First-principles data

When a neutral In-on-Al antisite (site 2 of 3) in In2Ga3Al3Sb8 in P1 (32-atom cell, from the pure elements) is calculated with optB88-vdW (remark: doubtful: it includes the strain energy of another functional's geometry), the formation energy is 0.49 eV.
We ran hybrid DFT (HSE06) on a ScW(100) slab in P4/nmm, tetragonal (11.2 Å thick film) and found that its calculated energy gap is 0.00 eV.
We ran DFT (LDA) on 1T-TiTe2 in P-3m1, trigonal and found that its near-Fermi-level density of states (DOS, window half-width ≈ 0.4 eV) is 0.552 states/eV per atom.
We ran DFT-PBEsol on a HfRuSi(010) slab in Pnma, orthorhombic (6.1 Å thick film) and found that its workfunction is 4.49 eV.
When Ga substituting for Zn in La6Ru2Zn in C2/m (1 in 4) is calculated with DFT-PBEsol, the substitutional energy is -0.59 eV.
We ran SOGGA on a neutral Mo-on-Rh antisite defect (site 2 of 3) in Mo2IrRh5 in Amm2, orthorhombic (32-site supercell, all Δμ = 0 relative to the elemental phases) (remark: doubtful: it includes the strain energy of another functional's geometry) and found that its formation energy is 0.11 eV.
When Ni substituting for Pd in PdGa5 in I4/mcm (1 in 4) is calculated with PET-OMat-S (machine-learned potential), the substitutional energy is 0.50 eV.
We ran DFT-PBEsol on Y5Ga4 in C2/m and found that its cell volume per atom is 23.9 Å³/atom.
When a ZrPdSn(010) slab in Pnma, orthorhombic (6.8 Å thick film) is calculated with DFT-PBEsol, the workfunction is 4.43 eV.
When TlGa3S4 in I422, tetragonal is calculated with DFT (r2SCAN), the electron band mass is 0.35 m0.
We ran r2SCAN+D3(BJ)-ATM on RbCaF3 in P4/mbm, tetragonal and found that its formation enthalpy is -3.76 eV atom⁻¹.
When the (110) surface of VAgAl2 in P4/mmm (7.8 Å film) is calculated with r2SCAN+D3(BJ)-ATM, the near-Fermi-level density of states (DOS, window half-width ≈ 0.2 eV) is 0.477 states/eV per atom.
We ran DFT (LDA) on a Zr2CuSi4(001) slab in Cmcm, orthorhombic (3.7 Å thick film) and found that its workfunction is 4.60 eV.
When a ScHf2N3(10-10) slab in P-3m1, trigonal (8.2 Å thick film) is calculated with r2SCAN+SOC (remark: doubtful: it includes the strain energy of another functional's geometry), the surface formation energy is 3.10 J/m^2.
We ran DFT-PBEsol on YAl3N4 in Pm-3m, cubic and found that its cell volume per atom is 10.3 Å³/atom.
We ran HSEsol on Pd on the Ta site in theta-TaN (25% Pd-doped) and found that its near-Fermi-level density of states (DOS, window half-width ≈ 0.4 eV) is 0.220 states/eV per atom.
When Pb on the Si site (site 5 of 6) in Si3Ge2Sn in Pm, monoclinic (substituted fraction x = 1/12) is calculated with SCAN, the calculated energy gap between occupied and unoccupied states is 0.104 eV.
We ran hybrid DFT (HSE06) on a neutral Th-on-In antisite defect in Th2Pd2In in P4/mbm, tetragonal (simulation box of 30 atoms) and found that its near-Fermi-level density of states (DOS, window half-width ≈ 0.4 eV) is 0.629 states/eV per atom.
When the (100) surface of TaNiSi in Pnma (6.2 Å film) is calculated with DFT-PBEsol, the surface formation energy is 3.23 J/m^2.
We ran hybrid DFT (HSE06) on a neutral Ta monovacancy in TaCuGe in Pnma, orthorhombic (simulation box of 24 atoms) and found that its near-Fermi-level density of states (DOS, window half-width ≈ 0.4 eV) is 0.252 states/eV per atom.
When a slab cut parallel to the (101) plane of AuCu8 (film thickness ~10 Å, {311}-oriented with respect to the parent cubic axes, Mn in place of the outermost Cu) is calculated with hybrid DFT (HSE06), the near-Fermi-level density of states (DOS, window half-width ≈ 0.2 eV) is 0.260 states/eV per atom, the spin polarization near the Fermi level is -14.80 % and the highest spin magnetic moment among all atomic sites is 4.372 μ_B.
When a neutral Hf monovacancy (17-fold site) in Hf3Cu6Ga5 in C2/m, monoclinic (28-site supercell, all Δμ = 0 relative to the elemental phases) is calculated with PET-MAD-S 1.6 (machine-learned potential), the formation energy is 2.91 eV.
We ran hybrid DFT (HSE06) on MnPt7Ge2 in I4/mmm and found that its calculated energy gap is 0.00 eV.
We ran hybrid DFT (HSE06) on a neutral Ba vacancy (site 1 of 2) in Ba3ScNb2O9 in P-3m1 (30-atom cell, from the pure elements) (remark: doubtful: it includes the strain energy of another functional's geometry) and found that its formation energy is 2.79 eV.